[r2SCAN+rVV10] thallium pentasulfide (#19): electron density of states mass = 2.0 m_e, effective density of conduction states at 300 K = 7e+19 per cm³, distance to the next conduction band = 0.05 eV, hole mass = 2.6 m_e, hole density of states mass = 5.1 m_e, effective density of valence states at 300 K = 2.9e+20 per cm³
[DFT (r2SCAN)] stannous fluoride (#136): electron density of states mass = 2.4 m_e, effective density of conduction states at 300 K = 9.1e+19 per cm³, distance to the next conduction band = 0.00 eV, hole mass = 1.3 m_e, hole density of states mass = 2.2 m_e, effective density of valence states at 300 K = 8.1e+19 per cm³
[DFT (r2SCAN)] Ag2F9Fr3 (#164): electron density of states mass = 9.8 m_e, effective density of conduction states at 300 K = 7.7e+20 per cm³, distance to the next conduction band of its spin = 0.19 eV, hole mass = 12 m_e, hole density of states mass = 14 m_e, effective density of valence states at 300 K = 1.3e+21 per cm³
[r2SCAN+rVV10] C32H30Mn2N2O10 (#2): electron density of states mass = 16 m_e, effective density of conduction states at 300 K = 1.7e+21 per cm³, distance to the next conduction band of its spin = 1.49 eV, hole density of states mass = 17 m_e, effective density of valence states at 300 K = 1.8e+21 per cm³, distance to the next valence band of its spin = 0.49 eV
[r2SCAN+U] Ag2CeCl6Cs (#148): electron density of states mass = 34 m_e, effective density of conduction states at 300 K = 5e+21 per cm³, distance to the next conduction band of its spin = 0.00 eV, distance to the conduction bottom of the other spin = 0.83 eV, hole density of states mass = 23 m_e, effective density of valence states at 300 K = 2.7e+21 per cm³
[r2SCAN+rVV10] C15H16O2 (#4): electron density of states mass = 6.4 m_e, effective density of conduction states at 300 K = 4.1e+20 per cm³, distance to the next conduction band = 0.01 eV, hole mass = 17 m_e, hole density of states mass = 19 m_e, effective density of valence states at 300 K = 2.1e+21 per cm³
[r2SCAN+rVV10] C15H11BrO2S (#2): electron density of states mass = 4.8 m_e, effective density of conduction states at 300 K = 2.6e+20 per cm³, distance to the next conduction band = 0.14 eV, hole mass = 5.7 m_e, hole density of states mass = 7.4 m_e, effective density of valence states at 300 K = 5.1e+20 per cm³
[DFT (r2SCAN)] AgCdCl4Cu (#74): electron density of states mass = 0.33 m_e, effective density of conduction states at 300 K = 4.8e+18 per cm³, distance to the next conduction band = 1.39 eV, hole mass = 4.3 m_e, hole density of states mass = 8.7 m_e, effective density of valence states at 300 K = 6.5e+20 per cm³
[r2SCAN+rVV10] C26H24Cl2N8NiO10S2 (#2): electron density of states mass = 8.9 m_e, effective density of conduction states at 300 K = 6.7e+20 per cm³, distance to the next conduction band of its spin = 0.10 eV, distance to the conduction bottom of the other spin = 0.01 eV, hole density of states mass = 13 m_e, effective density of valence states at 300 K = 1.1e+21 per cm³
[DFT (r2SCAN)] Ca2O6TaTl (#146): electron density of states mass = 1.4 m_e, effective density of conduction states at 300 K = 4.2e+19 per cm³, distance to the next conduction band = 2.31 eV, hole mass = 5.2 m_e, hole density of states mass = 15 m_e, effective density of valence states at 300 K = 1.5e+21 per cm³
[DFT (r2SCAN)] BiO7Sm3 (#63): electron density of states mass = 0.68 m_e, effective density of conduction states at 300 K = 1.4e+19 per cm³, distance to the next conduction band = 1.04 eV, hole mass = 1.9 m_e, hole density of states mass = 2.4 m_e, effective density of valence states at 300 K = 9.3e+19 per cm³
[r2SCAN+rVV10] CsLiSe3U (#63): electron density of states mass = 8.7 m_e, effective density of conduction states at 300 K = 6.5e+20 per cm³, distance to the next conduction band of its spin = 0.00 eV, hole mass = 8.3 m_e, hole density of states mass = 10 m_e, effective density of valence states at 300 K = 8.2e+20 per cm³